First-principles data

compound  system  theory  remark  result
isolated Pb atom on suspended single-layer h-BN containing a hexavacancy whose 6 edge atoms are each passivated by one H  in its adsorbed configuration  r2SCAN+rVV10  this method missed its lab check  distance from the sheet's mid-plane 2.62 Å
Ruddlesden-Popper-type Ca<sub>4</sub>Hf<sub>3</sub>O<sub>10</sub>  unstressed P21/c phase, ideal Ruddlesden-Popper setting with a ≤ b  r2SCAN+rVV10  this method missed its lab check; the Ruddlesden-Popper cell can't hold tilts that may lower it  soft-mode frequency along a 182 cm-1; soft-mode frequency along b 182 cm-1; soft-mode frequency along c 183 cm-1; soft-mode share of the ionic permittivity along a 0.15; soft-mode share of the ionic permittivity along b 0.15; soft-mode share of the ionic permittivity along c 0.24